Simulation summary

tetragonal Cs₂MgSnSe₄ in #121; r2SCAN-L; mean electron mass 0.41 m_e
CdI2-type NiO₂; HSE06+D3; mean electron mass 0.85 m_e
tetragonal Na₃AlF₆ in #139; rSCAN; mean electron mass 0.63 m_e
monoclinic GaSiGe₂C₃N in #6; TASK; mean electron mass 0.34 m_e
layered hexagonal MgMoN₂, -0.5% strain applied along the [112̄0] axis; DFT (LDA); mean electron mass 0.59 m_e
tetragonal MgC₂ in #136, (100)-plane biaxial strain: +1.5%; HLE17; mean electron mass 0.51 m_e
triclinic C₁₀H₁₀O₄S₂ in #2, pressurized to 4 GPa; HSE06+D3; mean electron mass 1.26 m_e
triclinic C₆H₈O₄ in #1; r2SCAN+D3(BJ) (remark: doubtful); mean electron mass 2.57 m_e
monoclinic Y₂ScBiS₆ in #12; DFT-PBEsol; mean electron mass 0.34 m_e
monoclinic V₂MoO₈ in #5; DFT-r2SCAN; mean electron mass 0.91 m_e
rhombohedral Ba₃Nb₂O₈ in #166, same cell size and shape as Sr₃Nb₂O₈; DFT-PBEsol; mean electron mass 0.70 m_e
monoclinic PbGe₂Cl₆ in #12, -1% strain applied along the [100] axis; optB88-vdW; mean electron mass 0.51 m_e